- diamond cubic Si [Fd-3m], Zn on Si's site next to interstitial Na, net spin 1 μB at charge 0 and 0 μB at charge -1: HISS (remark: such values missed their lab check) FWHM at 0 K of the luminescence from electron capture by a centre of charge 0 0.20 eV, FWHM at 0 K of the luminescence from hole capture by a centre of charge -1 0.11 eV
- m-zirconia, Pd<sub>Zr</sub> defect, spin state with total moment 0 μB for defect charge -2 and 1 μB for defect charge -3: DFT-r2SCAN (remark: the host also self-traps holes; such values missed their lab check) FWHM at 0 K of the luminescence from hole capture by a centre of charge -3 0.59 eV
- 2H-WSe2 [P63/mmc], Ti on W's site, net spin 0 μB at charge 0 and 1 μB at charge -1: DFT-r2SCAN (remark: the spin is unsure; such values missed their lab check) FWHM at 0 K of the luminescence from electron capture by a centre of charge 0 0.03 eV, FWHM at 0 K of the luminescence from hole capture by a centre of charge -1 0.03 eV
- monoclinic hafnium oxide, Si<sub>Hf</sub>–Si<sub>Hf</sub> center, spin state with total moment 0 μB for defect charge 0 and 1 μB for defect charge -1: DFT-r2SCAN (remark: one charge is never the lowest (negative U); one vibration describes it poorly; the host also self-traps holes; such values missed their lab check) FWHM at 0 K of the luminescence from hole capture by a centre of charge -1 0.45 eV
- α-alumina, Ga<sub>Al</sub>–V<sub>O</sub> center, spin state with total moment 0 μB for defect charge 0 and 1 μB for defect charge -1: HISS (remark: such values missed their lab check) FWHM at 0 K of the luminescence from hole capture by a centre of charge -1 0.70 eV
- ordered Hf<sub>0.5</sub>Zr<sub>0.5</sub>O<sub>2</sub> [Pc, No. 7], V<sub>O</sub>–H<sub>i</sub> center, O site, CN = 2 Hf + 2 Zr, ⟨d⟩ = 2.19 Å, M = 1 μB (q = 0) and 0 μB (q = -1), metastable geometry for q = 0: HISS (remark: one charge is never the lowest (negative U); one vibration describes it poorly; the host also self-traps holes; such values missed their lab check) FWHM at 0 K of the luminescence from hole capture by a centre of charge -1 0.53 eV
- zincblende gallium phosphide [F-43m, No. 216], Ga<sub>P</sub> defect, spin state with total moment 2 μB for defect charge 0 and 1 μB for defect charge -1: DFT-HSE06 (remark: the spin is unsure; such values missed their lab check) FWHM at 0 K of the luminescence from hole capture by a centre of charge -1 0.17 eV
- beta-Si3N4 [P63/m], C on Si's site next to C on Si's site, net spin 1 μB at charge +1 and 0 μB at charge 0, in a metastable form at charge +1: DD-r²SCAN (remark: the pair isn't bound at some charges; such values missed their lab check) FWHM at 0 K of the luminescence from electron capture by a centre of charge +1 0.66 eV
- 4H-silicon carbide, C<sub>Si</sub>–V<sub>Si</sub> center, hk configuration on Si sites, total magnetic moment 2 μ_B for q = -2 and 1 μ_B for q = -3: DD-r²SCAN (remark: the spin is unsure; such values missed their lab check) FWHM at 0 K of the luminescence from hole capture by a centre of charge -3 0.37 eV
- hexagonal lanthanum oxide [P-3m1, No. 164], Hf<sub>La</sub> defect, N↑ − N↓ equivalent to 1 μB at q = 0 and 0 μB at q = -1, higher-lying local minimum at q = 0: HISS (remark: one charge is never the lowest (negative U); the host also self-traps holes; such values missed their lab check) FWHM at 0 K of the luminescence from hole capture by a centre of charge -1 0.45 eV
- wurtzite gallium nitride, Fe<sub>Ga</sub>–V<sub>N</sub> center, spin state with total moment 4 μB for defect charge +2 and 5 μB for defect charge +1: HISS (remark: such values missed their lab check) FWHM at 0 K of the luminescence from electron capture by a centre of charge +2 0.40 eV
- cubic zinc telluride, Cu<sub>Zn</sub> defect, spin state with total moment 1 μB for defect charge 0 and 0 μB for defect charge -1: DD-r²SCAN (remark: such values missed their lab check) FWHM at 0 K of the luminescence from electron capture by a centre of charge 0 0.10 eV, FWHM at 0 K of the luminescence from hole capture by a centre of charge -1 0.09 eV